NH₂ on acac-precovered Ru(101̄5) (1.8 acac/nm²), 1.69 nm² cell, acac: acetylacetonate; RPBE//rev-vdW-DF2 (remark: the same calculation in rev-vdW-DF2 missed its lab check on clean surfaces; the clean surface's cell may differ in width); change in E_ads with respect to the pristine surface (positive = less strongly bound) 0.33 eV